Simulation summary

Within PBEsol+D3, CsCaI3 in R-3c (remark: doubtful) is found to have a hole mass (harmonic mean over directions) of 1.592 m_e.

Pb substituting for Li in MgLi3 in Pm-3m (1 in 24) was studied in PET-OMat-S (machine-learned potential), where its substitution energy equals -1.2 eV.

Within DFT-LDA, a neutral N-on-P antisite (site 2 of 3) in In6NP3As2 in Cm (36-atom cell, from the pure elements) (remark: doubtful: it includes the strain energy of another functional's geometry) is found to have a formation energy of 0.8 eV.

Al2SeSCl2 in Pm was studied in DD-RSH-CAM, where its computed band gap equals 5.8 eV.

Within r2SCAN+SOC, a neutral Sr-on-In antisite (site 1 of 3) in Sr2Ag3In4Sn in P-4m2 (30-atom cell) is found to have a density of states within about 0.4 eV of the Fermi level of 0.409 states/eV per atom.

A two-dimensional structure of SnSb3Te6 in Cm (1L nanosheet) was studied in DFT-LDA, where its work function equals 5.0 eV.

Within PET-OMat-S+D3(BJ) (machine-learned potential), Cs2InCl5 in I4mm is found to have a formation energy of -1.9 eV per atom.

Within r2SCAN+D3(BJ), Ge3Si(110) surface in I-42d (d_slab = 15.9 Å, hydrogen termination) is found to have an ionization energy of 4.4 eV.

Within WC, VCu2 in P6/mmm is found to have a density of states within about 0.2 eV of the Fermi level of 0.408 states/eV per atom and a mean Fermi velocity of 3.639 10⁵ m/s.

Within r²SCAN, a (100)-cut slab of BaYb2NiO5 (~7 Å thick, outermost Ni replaced by Pt) (remark: doubtful; 4f levels left out) is found to have an ionization energy of 2.6 eV.

Within HISS, Gd3CuO6 in P-1 is found to have a magnetic moment of 2.1 μB per atom.

Within r²SCAN, Ag substituting for Zn in chalcopyrite ZnSnP2 in I-42d (sublattice concentration 1/8) is found to have a substitution energy of 1.7 eV.

Within r²SCAN, a neutral Br vacancy (site 1 of 3) in AgPbBr3 in Pm (35-atom cell, from the pure elements) is found to have a formation energy of 2.9 eV.

Within r²SCAN, Zn substituting for Pd in Pd2B in Pnnm (1 in 16) is found to have a lattice constant a of 4.591 Å, a lattice constant b of 5.254 Å, a lattice constant c of 3.165 Å, a mean distance from the doped site to its 3 nearest neighbours of 2.273 Å and a change in volume per atom of 0.259 %.

Within GGA-PBEsol, AgTeI in C2/m is found to have a shortest distance between two atoms of 2.667 Å.

Within GGA-PBEsol, neutral Te on the Sc site (next to 1 As, 2 Ge and 3 Te) in Sc6GeAs2Te3 in P-1 (36 atoms/cell) is found to have a density of states within about 0.4 eV of the Fermi level of 0.379 states/eV per atom.